Simulation summary

When a surface Ir atom (bonded to 9 Ir, and to Mo of the adsorbate; 0.1 Å above the adsorbate-free surface's top heavy atom) beside the adsorbed product of the step MoO2Cl2 → MoO2Cl* + Cl* on bare Ir(111) (coverage 0.98 per nm²) is calculated with RPBE ΔSCF on r2SCAN+rVV10 geometries (remark: its lab check passed, but had no case like this; the product may have lower forms), the Ir 4f7/2 core-electron binding energy (CEBE) from E_F on a scale anchored to one measured line is 60.58 eV and the Ir 4f7/2 binding energy shift relative to the substrate peak is -0.23 eV.